We ran r²SCAN + Landauer transport on the bcc Mo(110) / MnP-type PdSi(010) junction (from bottom to top, interface supercell of 15:3 surface cells, strain no more than 2.6%, close-packed rows 2° off those of the crystal before) (remark: this method missed its lab check on sharp joins of pure metals; an idealized interface; may not be converged) and found that its specific resistance is 2.54 fΩ m², its mean electron reflection probability for incidence from the lower Mo is 78.5 %, its average electron reflection probability on incidence from the upper PdSi is 50.0 % and its G/A (Landauer) is 0.2528 ×10¹⁵ S/m².
When the hcp Ru(0001) / 3.5 Si atoms per nm² / hcp Ru(0001) junction (listed from the bottom up, close-packed rows parallel) is calculated with LAK + Landauer transport (remark: the same calculation in r2SCAN missed its lab check on sharp joins of pure metals; an idealized interface), the specific resistance is 0.453 fΩ m², the average electron reflection coefficient is 43.6 % and the G/A (Landauer) is 0.9632 ×10¹⁵ S/m².
When CsCl-type RuAl(110) / 14.3 O atoms nm⁻² / CsCl-type RuAl(110) (stack given from the bottom upwards, close-packed rows aligned) is calculated with LDA + Landauer transport (remark: the same calculation in r2SCAN missed its lab check on sharp joins of pure metals; an idealized interface; its magnetic state is unsure; a lower structure may exist), the specific resistance is 6.06 fΩ m², the average electron reflection coefficient is 89.2 % and the G/A (Landauer) is 0.1473 ×10¹⁵ S/m².
When the (-9 16 -7)/(-1 1 0) asymmetric tilt grain boundary with a 25.9° misorientation about [111] in fcc Ir is calculated with r²SCAN + Landauer transport (remark: this method missed its lab check), the specific resistance is 0.636 fΩ m², the mean electron reflectivity seen from the (-9 16 -7) grain is 55.6 %, the mean electron reflectivity seen from the (-1 1 0) grain is 56.5 % and the G/A (Landauer) is 0.8812 ×10¹⁵ S/m².
When the Σ5 (430)/(100)[001] asymmetric tilt grain boundary in CsCl-type NiAl is calculated with r²SCAN + Landauer transport (remark: this method missed its lab check on pure metals' clean boundaries), the specific resistance is 0.951 fΩ m², the mean electron reflectivity seen from the (430) grain is 50.0 %, the mean electron reflectivity seen from the (100) grain is 47.8 % and the G/A (Landauer) is 0.5140 ×10¹⁵ S/m².
We ran r²SCAN + Landauer transport on the hcp Ru(0001) / Y-terminated C15 Al2Y(111) junction (stacking listed from the bottom, 4:1 coincidence supercell, up to 1.3% strain, close-packed rows aligned) (remark: this method missed its lab check on sharp joins of pure metals; an idealized interface) and found that its specific resistance is 2.59 fΩ m², its mean electron reflection probability for incidence from the lower Ru is 85.3 %, its average electron reflection probability on incidence from the upper Al2Y is 40.7 % and its G/A (Landauer) is 0.2427 ×10¹⁵ S/m².
We ran PBEsol + Landauer transport on the [1-10]-tilt symmetric (1 1 10) grain boundary in MoSi2 (C11b structure) (remark: the same calculation in r2SCAN missed its lab check on pure metals' clean boundaries; sensitive to the cell, as the crystal has few channels) and found that its specific resistance is 9.94 fΩ m², its average electron reflection coefficient is 60.0 % and its G/A (Landauer) is 0.06031 ×10¹⁵ S/m².
When an hcp Zr bicrystal boundary of symmetric tilt type, GB plane (10-14), tilt axis [1-210] is calculated with PBEsol + Landauer transport (remark: the same calculation in r2SCAN missed its lab check; may include another fault beside the boundary; may depend on the cell's size; the boundary changed form in its last relaxation), the specific resistance is 2.84 fΩ m², the average electron reflection coefficient is 64.0 % and the G/A (Landauer) is 0.2254 ×10¹⁵ S/m².
When the Σ3 (111)[1-10] symmetric tilt grain boundary (coherent twin) in fcc Ag is calculated with LAK + Landauer transport (remark: the same calculation in r2SCAN missed its lab check), the specific resistance is 0.00887 fΩ m², the average electron reflection coefficient is 0.764 % and the G/A (Landauer) is 0.8614 ×10¹⁵ S/m².
When the Al-terminated θ-CuAl2(110) / 7 atomic planes of N-terminated rock-salt TaN(111) / Al-terminated θ-CuAl2(110) junction (written from the bottom layer up, lattice-matched with 3:7:3 surface cells, strains up to 2.1%, close-packed rows misoriented by 17° at the lower interface and 17° at the upper) is calculated with LAK + Landauer transport (remark: the same calculation in r2SCAN missed its lab check on sharp joins of pure metals; an idealized interface; may not be converged), the specific resistance is 8.82 fΩ m², the average electron reflection coefficient is 88.6 % and the G/A (Landauer) is 0.1005 ×10¹⁵ S/m².
We ran PBEsol + Landauer transport on a contact between two (111) faces of Al3Sc in the L12 structure with 11.5 chlorine atoms per square nanometer in between (layers listed bottom to top, parallel close-packed rows, the two electrodes aligned) (remark: the same calculation in r2SCAN missed its lab check on sharp joins of pure metals; an idealized interface; a lower structure may exist) and found that its specific resistance is 66.7 fΩ m², its average electron reflection coefficient is 97.3 % and its G/A (Landauer) is 0.01460 ×10¹⁵ S/m².
We ran LDA + Landauer transport on the fcc Cu(001) / Ru-terminated CsCl-type RuAl(001) junction (from bottom to top, interface supercell of 13:10 surface cells, strain no more than 1.7%, close-packed rows 15° off those of the crystal before) (remark: the same calculation in r2SCAN missed its lab check on sharp joins of pure metals; an idealized interface; its magnetic state is unsure; a layer is distorted or partly rebuilt; a lower structure may exist) and found that its specific resistance is 1.07 fΩ m², its mean electron reflection probability for incidence from the lower Cu is 52.7 %, its average electron reflection probability on incidence from the upper RuAl is 58.2 % and its G/A (Landauer) is 0.5203 ×10¹⁵ S/m².
We ran LAK + Landauer transport on the bcc-Mo(110)/7-monolayer bcc-Ta(110)/bcc-Mo(110) stack (stacking listed from the bottom, up to 3.1% strain, close-packed rows aligned) (remark: the same calculation in r2SCAN missed its lab check on sharp joins of pure metals; an idealized interface) and found that its specific resistance is 0.814 fΩ m², its average electron reflection coefficient is 46.8 % and its G/A (Landauer) is 0.5751 ×10¹⁵ S/m².
When the Σ41 (910)[001] symmetric tilt grain boundary in bcc Ta is calculated with r²SCAN + Landauer transport (remark: this method missed its lab check; a lower structure may exist), the specific resistance is 0.396 fΩ m², the average electron reflection coefficient is 41.3 % and the G/A (Landauer) is 1.042 ×10¹⁵ S/m².
When fcc-Ir(111)/hcp-Ti(0001)/fcc-Ir(111) with a 7-atomic-layer Ti film (stack listed bottom to top, 16:13:16 surface unit cells, maximum strain 1.8%, twist between close-packed rows of successive crystals 14° then 14°, leads twinned) is calculated with PBEsol with spin–orbit coupling + Landauer transport (remark: the same calculation in r2SCAN missed its lab check on sharp joins of pure metals; an idealized interface), the specific resistance is 3.63 fΩ m², the average electron reflection coefficient is 87.1 % and the G/A (Landauer) is 0.2399 ×10¹⁵ S/m².
We ran r²SCAN + Landauer transport on the fcc Cu(001) / fcc Rh(001) junction (listed from the bottom up, matched at 10:9 surface cells, strained by up to 0.4%, each crystal's close-packed rows turned from the last one's by 18°) (remark: this method missed its lab check; an idealized interface; it has moments that may be an artifact) and found that its specific resistance is 0.555 fΩ m², its mean electron reflection probability for incidence from the lower Cu is 25.4 %, its mean electron reflection probability for incidence from the upper Rh is 65.9 % and its G/A (Landauer) is 0.8220 ×10¹⁵ S/m².